Calculated properties

| formula | space group | case | method | remark | result |
|---|---|---|---|---|---|
| LaPS4 | #142 | chlorine dopant on a sulfur site (ClS), at (0.1, 0.11, 0.0), Wyckoff 32g, synthesis conditions most conducive to this defect | r2SCAN+rVV10 with HSE06 band edges | - | formation energy with Fermi level in mid gap 1.21 eV |
| Mg2HgS3 | #43 | magnesium on the mercury site (MgHg), in the growth limit that most favours this defect | r2SCAN with HSE06 band edges | - | formation energy with Fermi level in mid gap -0.04 eV |
| Pr2MoB2O9 | #2 | silicon dopant on a boron site (SiB), Wyckoff 2i, x = 0.24, y = 0.75, z = 0.84, growth conditions giving the defect its lowest formation energy | r2SCAN with HSE06 band edges | - | formation energy with Fermi level in mid gap 0.49 eV |
| HfAu3 | #59 | (021) slab, HfAu3 termination above HfAu3 | DFT (r2SCAN) | - | work function 4.63 eV |
| MnGe3I8 | #166 | - | r2SCAN+U+rVV10 | - | exfoliation energy 13.1 meV/Å²; exfoliation energy 67 meV/atom; exfoliation energy from a better stacking 13.3 meV/Å² |
| ScNiGa2 | #63 | neutral vacant gallium site (VGa), at the Ga-rich extreme | DFT (r2SCAN) | - | unrelaxed formation energy 2.63 eV; change of net moment 0.0 μB |
| Tb3Cu3Sb4 | #220 | zirconium dopant on a terbium site (ZrTb) | r2SCAN with HSE06 band edges | further charges may be stable; 4f levels left out | transition level above valence band (+1/0) 0.57 eV; transition level below conduction band (+1/0) 0.01 eV |
| Ni2Ga3 | #164 | (0001) slab, Ga termination above Ni | DFT (r2SCAN) | - | outer atoms move out from slab middle (Ga) -0.03 Å |
| TlGeF3 | P21/m | - | hybrid DFT (HSE06) | - | calculated layer band gap 5.49 eV |
| Sn2TeSe6 | #12 | selenium self-interstitial (Se_i), in the growth limit that most favours this defect | r2SCAN+rVV10 with HSE06 band edges | further charges may be stable | formation energy with Fermi level in mid gap 1.27 eV |
| InP | - | vacant indium site (VIn) | hybrid DFT (HSE06) | v_In can rearrange into a lower defect; shallow levels aren't counted | lowest stable charge -3 e |
| TaNi2 | #139 | (001) slab, Ni termination above Ta | DFT (r2SCAN) | - | work function 5.12 eV |
| ordered Mg0.25Cd0.25Zn0.5Te | #121 | (102) slab, MgCdZn2Te4 termination above MgCdZn2Te4 | r2SCAN+rVV10 | - | tensile surface stress averaged over directions 0.2 N/m |
| Mg2NF | I41/amd | (101) surface, ending in F over Mg | DFT (r2SCAN) | - | calculated gap at face 2.30 eV |
| In2TiO5 | #62 | chlorine dopant on an oxygen site (ClO), 4c lattice site at (0.37, 0.25, 0.15) in reduced coordinates | r2SCAN with HSE06 band edges | - | transition level above valence band (+1/0) 3.68 eV; transition level below conduction band (+1/0) 0.01 eV |
| BaGeOF4 | #57 | vacant oxygen site (VO) | r2SCAN with HSE06 band edges | further charges may be stable | transition level above valence band (+2/0) 2.74 eV; transition level below conduction band (+2/0) 3.53 eV; transition level above valence band (0/-2) 4.64 eV; transition level below conduction band (0/-2) 1.63 eV |
| PaHCl2 | #160 | - | r2SCAN+rVV10 | - | layer thickness between outermost nuclei 3.77 Å; layer strain when freed 0.0 %; layer spacing in the crystal 6.66 Å; shortest contact between layers 3.64 Å |
| Y5PdAl4 | P4/mmm | neutral Al vacancy, site 2h at 0.5 0.5 0.1, Al-rich | DFT (r2SCAN) | - | defect formation energy 1.10 eV |
| Ga2TeSe2 | #109 | tellurium on the selenium site (TeSe) | r2SCAN+rVV10 with HSE06 band edges | - | transition level above valence band (0/-2) 2.30 eV; transition level below conduction band (0/-2) 0.23 eV |
| Cd2OS | #8 | (30-1) slab, Cd termination above CdO2S2 and, on the other side, 2 Cd termination above CdO2S2 | DFT (r2SCAN) | - | mean surface energy 0.64 J/m²; filled surface states above valence top 0.24 eV; mean tensile surface stress averaged over directions 0.0 N/m |
| scheelite-type BaMoO4 | I41/a | Nb on Mo's site | r2SCAN with HSE06 band edges | - | unpaired electrons (charge +2) 1; unpaired electrons (charge +1) 0.00; unpaired electrons (charge 0) 1; unpaired electrons (charge -1) 0.00 |
| 2H-MoS2 | P63/mmc | Ta on Mo's site | hybrid DFT (HSE06) | - | net spin moment (charge -1) 0 μB |
| AgIn3P2Te2 | #115 | tellurium on the phosphorus site (TeP), in the growth limit that most favours this defect | r2SCAN+rVV10 with HSE06 band edges | - | formation energy with Fermi level in mid gap 0.31 eV |
| hexagonal La2O3 | P-3m1 | Ge on La's site next to interstitial H | hybrid DFT (HSE06) | the host may rearrange around Ge_La–H_i(0); the host may rearrange around Ge_La–H_i(-2) | transition level above valence band (0/-2) 3.76 eV; transition level below conduction band (0/-2) 1.55 eV |